Computed values

crystal; symmetry; system; method; remark; result
copper bismuth oxide Cu₂Bi₅O₁₂; C2/m; Vac_O⁰ (next to 1 Bi and 2 Cu), 38-atom cell; DFT-PBEsol; -; "density of states within about 0.4 eV of the Fermi energy 0.318 states/eV per atom; spin polarization ratio near the Fermi energy -7.21 %; total spin moment ms of the cell 3.792 μB; largest local spin magnetic moment μ_spin 0.794 μB"
barium copper nitride BaCuN; P1̄; Vac_N⁰ (site 2 of 2), 36-atom cell, from the pure elements; DFT-r2SCAN; -; defect formation energy 1.96 eV
Zn2SnSiAs4; P1; -; DFT-r2SCAN; -; cell volume per atom 23.5 Å^3/atom
Pb₃SnSe₂Te₂; Imm2; -; DFT-PBEsol; -; enthalpy of formation -0.40 eV atom⁻¹
Pd₂Au₅Ag₂ intermetallic; C2/m; -; SOGGA; -; cell volume per atom 16.0 Å^3/atom
Mg₂LaPd intermetallic; Cmcm; (010) surface plane, 10.4 Å film; DFT-PBEsol; -; workfunction 2.87 eV
LaZnIn intermetallic; P6₃mc; Hg_In, 1 in 8; DFT-HSE06; doubtful: it includes the strain energy of another functional's geometry; substitution energy 0.44 eV
mercury thallium tin iodide HgTl₂SnI₄; C2/m; Mg_Tl, 8.33% Mg; DFT-r2SCAN; -; "calculated maximum bandgap in the neighbourhood of the Fermi energy 1.888 eV; calculated gap between the highest occupied and lowest unoccupied levels 0.000 eV"
Pb₂Mg₂S₃Se; Pm; -; DFT-PBEsol; -; "calculated maximum bandgap in the neighbourhood of the Fermi energy 0.668 eV; calculated gap between the highest occupied and lowest unoccupied levels 0.668 eV"
MnCo₂Al₃ intermetallic; P4/mmm; (110) surface plane, 8.0 Å film; PET-OMat-S (machine-learned potential); -; E_surf 1.97 J/m2
CoGa2; Cmcm; (001) surface, 22.4 Å film; HISS; -; density of states within about 0.2 eV of the Fermi energy 0.232 states/eV per atom
BaVS3; -; (110) film, about 11 Å thick; PBEsol+DMFT; -; "largest persistent d-electron local moment in the paramagnet 0.926 μB; largest instantaneous d-shell magnetic moment 1.901 μB; ratio of the quasiparticle effective mass to the band mass 1.910"